{"formula": "wurtzite ZnO with S on 4.17% of the anion sites", "case": "stress-free, Zn48O46S2 cell", "xc": "r2SCAN+rVV10", "average bond length lav of S [Å]": 2.270}